Calculated properties

crystal & symmetry & system & theory & remark & ΔE$_{sub}$ [eV] \\
\hline
Ta$_{5}$Si$_{3}$ (pentatantalum trisilicide) & Fmmm & Sn-on-Si substitution (site 1 of 3), site fraction 1/12 & AM05 & doubtful: it includes the strain energy of another functional's geometry & 1.9 \\
HfCuSn & P6$_{3}$mc & Ti-on-Hf substitution, site fraction 1/12 & HSE06 hybrid DFT & - & 0.3 \\
Sr$_{2}$NbN$_{3}$ & C2/c & Si-on-N substitution (site 3 of 4), site fraction 1/12 & optB88-vdW & doubtful: it includes the strain energy of another functional's geometry & 4.2 \\
Sr$_{2}$HfPt$_{4}$Ge$_{3}$ & C222 & Co-on-Pt substitution (site 1 of 3), site fraction 1/12 & DFT (PBEsol) & - & 0.8 \\
RbAg2PS2Se2 & C2 & Zn substituting for Ag, 1 in 8 & r2SCAN meta-GGA & - & 0.5 \\
TaMn$_{3}$ & P3m1 & Pb-on-Ta substitution (next to 13 Mn and 3 Ta), site fraction 1/9 & r2SCAN meta-GGA & not the ground state; doubtful: it includes the strain energy of another functional's geometry & 2.6 \\
ordered ZnS$_{0.75}$Se$_{0.25}$ & P6$_{3}$mc & Bi-on-Se substitution, site fraction 1/6 & r2SCAN meta-GGA & - & 3.4 \\
B3P2Sb & Imm2 & Ga substituting for B (next to 3 P and 1 Sb), 1 in 27 & DFT-LDA & doubtful: it includes the strain energy of another functional's geometry & 1.1 \\
MnCoNi$_{2}$ & P4/mmm & vanadium-on-Mn substitution, site fraction 1/8 & PET-OMat-S (machine-learned potential) & - & -0.7 \\
CaVB4 & P6/mmm & Mn substituting for V, 1 in 4 & r2SCAN meta-GGA & - & 2.3 \\
Sb$_{2}$Se$_{2}$Te & R3m & Zr-on-Sb substitution (next to 6 Se), site fraction 1/14 & MACE-MPA-0 (machine-learned potential) & doubtful: it includes the strain energy of another functional's geometry & -2.6 \\
GeSi2O6 & C2/c & Ga substituting for Ge, 1 in 4 & DFT (PBEsol) & - & 2.1 \\
tetragonal dichromium boride & - & Cu-on-Cr substitution, site fraction 1/16 & r2SCAN meta-GGA & - & 1.2 \\
Cu3Au-type TaIr$_{3}$ & - & Pd-on-Ir substitution, site fraction 1/24 & optB88-vdW & doubtful: it includes the strain energy of another functional's geometry & 0.6 \\
Al6PAs5 & Cm & Ga substituting for Al (site 3 of 4), 1 in 18 & DFT (PBEsol) & - & 0.3 \\
YPd$_{5}$Si & P4/mmm & Cu-on-Pd substitution (12-fold site), site fraction 1/20 & AM05 & doubtful: it includes the strain energy of another functional's geometry & 1.1 \\